compound & case & theory & remark & net growth per cycle of ruthenium at a deposition temperature of 100 °C [atoms/nm²] & net growth per cycle of ruthenium at a deposition temperature of 200 °C [atoms/nm²] & net growth per cycle of ruthenium at a deposition temperature of 300 °C [atoms/nm²] & net growth per cycle of ruthenium at a deposition temperature of 400 °C [atoms/nm²] \\
\hline
thermal ALD of Ru on Ru(10$\bar{1}$5) using Ru(acac)2(CO)$_2$ and CH$_3$OH & doses: 10 Pa for 2 s then 100 Pa for 10 s, with 5 s purges, acac: acetylacetonate & a mean-field microkinetic model on rev-vdW-DF2 (worse than guessing on published processes) & this model missed its lab check; every site acts as a step edge in the model; the precursor already loosens a ligand as it lands; the model has no sink for the precursor's carbon, so any that stays limits growth; no growth of Ru, with solid C favoured; that may be false, as this functional puts deposition too far uphill & 0.00 & 0.00 & 0.00 & 0.00 \\